Computed values

According to r2SCAN on r2SCAN+rVV10 geometries, a surface Mo atom (bonded to 2 O and 10 Mo, and to F of the adsorbate; 1.1 Å below the adsorbate-free surface's top heavy atom) beside reacted SiF4 (split into F3Si (on O) and F (on Mo)) on Mo(110)-(2×1) with 0.5 ML of O in threefold hollow sites (surface coverage 0.89 nm⁻²) (remark: other products may be lower) has a ground-state Bader charge of Mo of 0.77 e and a QTAIM charge of Mo in the presence of the core hole, including the hole's charge of 0.31 e.